Q: What does HISS give for the (110) surface of In2GeTe in I-42d (6.8 Å film)?
A: The VBM depth below vacuum is 5.13 eV.

Q: What does HSE06 hybrid DFT give for Nb substituting for V in HfTiV2Ge2 in I4mm (1 in 10)?
A: The density of electronic states g(E) within roughly 0.4 eV on either side of the Fermi level is 0.412 states/eV per atom.